Computed values

Task: estimate the r2SCAN+rVV10 result for a PtSi(011) (Pnma)/Ba$_{2}$PdF$_{6}$(111) (Cmce) stack (remark: this method failed a lab check: work of separation).
Answer: ideal work of separation 0.901 J/m²

Task: estimate the r2SCAN+rVV10 result for an InNbO$_{4}$(010) (P2/c)/BeSe(110) (F$\bar{4}$3m) stack.
Answer: ideal work of separation 1.21 J/m², smallest cross-interface atomic separation 1.55 angstrom and interface dipole (ID) -1.27 eV

Q: What does r2SCAN+rVV10 give for a HfH$_{2}$(101) (I4/mmm)/Ar(111) (Fm$\bar{3}$m) stack, fit 4 (remark: this method failed a lab check: work of separation)?
A: The ideal work of separation is 0.158 J/m².

Task: estimate the r2SCAN+rVV10 result for an Al(100) (Fm$\bar{3}$m)/Ta$_{2}$B(001) (I4/mcm) stack.
Answer: ideal work of separation 3.96 J/m², smallest cross-interface atomic separation 2.70 angstrom and ΔΦ (Al relative to Ta$_{2}$B) -0.671 eV

Q: What does r2SCAN+rVV10 give for a SiC$_{2}$N$_{4}$(100) (Pn$\bar{3}$m)/CuGaSe$_{2}$(110) (I$\bar{4}$2d) stack, fit 2?
A: The ideal work of separation is 0.513 J/m², the smallest cross-interface atomic separation is 1.88 angstrom and the interface dipole (ID) is -0.120 eV.

Q: What does r2SCAN+rVV10 give for Pm-3m PrMg(111) on Fm-3m Cu(111), fit 3?
A: The ideal work of separation is 2.29 J/m², the smallest cross-interface atomic separation is 2.35 angstrom and the ΔΦ (PrMg relative to Cu) is -1.41 eV.

Q: What does r2SCAN+rVV10 give for a Si$_{2}$CN$_{4}$(100) (Aea2)/PbTe(100) (Fm$\bar{3}$m) stack?
A: The ideal work of separation is 0.527 J/m², the smallest cross-interface atomic separation is 2.34 angstrom and the interface dipole (ID) is 1.08 eV.

Q: What does r2SCAN+rVV10 give for a SrTiN$_{2}$(001) (P4/nmm)/GaAs(110) (F$\bar{4}$3m) stack?
A: The ideal work of separation is 0.776 J/m², the smallest cross-interface atomic separation is 1.95 angstrom and the interface dipole (ID) is -2.68 eV.

Q: What does r2SCAN+rVV10 give for a GeTe(11$\bar{2}$0) (R3m)/NbFeSb(110) (F$\bar{4}$3m) stack?
A: The ideal work of separation is 2.21 J/m², the smallest cross-interface atomic separation is 2.46 angstrom and the interface dipole (ID) is 0.532 eV.

Task: estimate the r2SCAN+rVV10 result for a BaMg$_{2}$P$_{2}$(10$\bar{1}$1) (P$\bar{3}$m1)/Cu$_{2}$ZnSiTe$_{4}$(001) (I$\bar{4}$2m) stack.
Answer: ideal work of separation 0.820 J/m², smallest cross-interface atomic separation 2.25 angstrom and interface dipole (ID) -1.18 eV

Q: What does r2SCAN+rVV10 give for I4mm BaSrTi2O6(100) [perovskite (110)] on P-4m2 CdZnTe2(100) [zincblende (110)]?
A: The ideal work of separation is 0.642 J/m², the smallest cross-interface atomic separation is 1.95 angstrom and the interface dipole (ID) is -0.956 eV.

Q: What does r2SCAN+rVV10 give for Mo(110) deposited on ZrO$_{2}$(210) (polar orthorhombic hafnia structure) (remark: this method failed a lab check: a work of adhesion's change between two substrates)?
A: The ideal work of separation is 1.72 J/m², the work of adhesion (limited to the metal's work of cohesion) is 1.72 J/m² and the wetting angle is 119 degrees.

Q: What does r2SCAN+rVV10 give for a Ga(111) (Cmce)/Nb$_{4}$AlC$_{3}$(0001) (P6$_{3}$/mmc) stack?
A: The ideal work of separation is 3.40 J/m², the smallest cross-interface atomic separation is 2.69 angstrom and the ΔΦ (Ga relative to Nb$_{4}$AlC$_{3}$) is -0.137 eV.

Task: estimate the r2SCAN+rVV10 result for Fd-3m NdPt2(111) on Ccce AuSn4(010).
Answer: ideal work of separation 2.46 J/m², smallest cross-interface atomic separation 2.60 angstrom and ΔΦ (NdPt$_{2}$ relative to AuSn$_{4}$) -0.320 eV

Task: estimate the r2SCAN+rVV10 result for a MoS$_{2}$(0001) (P6$_{3}$/mmc)/ZnPdF$_{6}$(01$\bar{1}$2) (R$\bar{3}$) stack.
Answer: ideal work of separation 0.293 J/m², smallest cross-interface atomic separation 2.77 angstrom and interface dipole (ID) -2.01 eV

Q: What does r2SCAN+rVV10 give for a MoP(0001) (P$\bar{6}$m2)/Zr$_{3}$N$_{4}$(100) (Pnma) stack (remark: this method failed a lab check: work of separation)?
A: The ideal work of separation is 3.26 J/m².

Task: estimate the r2SCAN+rVV10 result for a SrTiO$_{3}$(110) (Pm$\bar{3}$m)/Ge(110) (Fd$\bar{3}$m) stack, fit 2.
Answer: ideal work of separation 1.29 J/m², smallest cross-interface atomic separation 1.90 angstrom and interface dipole (ID) -1.16 eV

Q: What does r2SCAN+rVV10 give for a CoSi$_{2}$(110) (Fm$\bar{3}$m)/Li$_{2}$PdO$_{2}$(001) (Immm) stack (remark: this method failed a lab check: work of separation)?
A: The ideal work of separation is 0.686 J/m².

Q: What does r2SCAN+rVV10 give for a TiAl(110) (P4/mmm)/CsAgO(110) (I4/m) stack (remark: this method failed a lab check: work of separation)?
A: The ideal work of separation is 1.94 J/m².

Task: estimate the r2SCAN+rVV10 result for I41/amd Sn(100) on I4/mmm Ca4Sb2O(001) (remark: this method failed a lab check: work of separation).
Answer: ideal work of separation 0.729 J/m²

Task: estimate the r2SCAN+rVV10 result for a HfTe$_{3}$(001) (P2$_{1}$/m)/Au(100) (Fm$\bar{3}$m) stack.
Answer: ideal work of separation 1.06 J/m², smallest cross-interface atomic separation 2.75 angstrom and ΔΦ (HfTe$_{3}$ relative to Au) -0.320 eV

Task: estimate the r2SCAN+rVV10 result for a Nb$_{3}$Te(100) (Pm$\bar{3}$n)/TiAlN$_{2}$(001) (P4/mmm) [rock salt (100)] stack, fit 2.
Answer: ideal work of separation 2.46 J/m², smallest cross-interface atomic separation 2.15 angstrom and ΔΦ (Nb$_{3}$Te relative to TiAlN$_{2}$) 2.12 eV

Task: estimate the r2SCAN+rVV10 result for a W$_{2}$B(211) (I4/mcm)/CuAlTe$_{2}$(110) (I$\bar{4}$2d) stack (remark: this method failed a lab check: work of separation).
Answer: ideal work of separation 2.01 J/m²

Q: What does r2SCAN+rVV10 give for a Bi$_{2}$O$_{2}$Se(112) (I4/mmm)/BaPdS$_{2}$(010) (Cmcm) stack?
A: The ideal work of separation is 1.23 J/m², the smallest cross-interface atomic separation is 2.72 angstrom and the interface dipole (ID) is 0.982 eV.